Computed values

HfO2 in space group Pca2₁ (No. 29), polar-phase (001) in-plane lattice, ε∥ = 0%, this phase in its lowest-energy epitaxial orientation by r2SCAN+rVV10 → mean Bader net atomic charge on hafnium 2.73 e, mean Bader net atomic charge on oxygen -1.37 e